Computed values

LaScSb [I4/mmm] by GGA-PBEsol => formation energy per atom -0.91 eV per atom
ZrSe₂ (zirconium diselenide) [Pbcn] by GGA-PBE => V/N 26.0 Å^3/atom